Computed values

rev-vdW-DF2 predicts that *Mo(N(CH₃)₂)4 → *Mo(CH₃NCH₂)(N(CH₃)₂)3 + *H over C/Mo(110) (C precoverage 9.1 atoms/nm²) (simulation cell of 1.75 nm² in the surface plane) (remark: this method missed its lab check on clean surfaces' barriers; the layer has a lower arrangement that the search missed; the surface itself rearranges; counts from the reactant's rearranged layer; may include a further rebuilding of the surface; the clean surface's value is doubtful; the clean surface's cell may differ in width) has a coverage-induced shift of the transition-state energy from its clean-surface value, both relative to the gas phase of -0.23 eV. RPBE//rev-vdW-DF2 predicts that the reaction N2H4* → 2 NH2* on Ru(0001) precovered with 1.3 (EtCp) per nm² (simulation cell of 1.59 nm² in the surface plane) (remark: the clean surface's cell may differ in width) has a coverage-induced shift of the transition-state energy from its clean-surface value, both relative to the gas phase of 0.43 eV.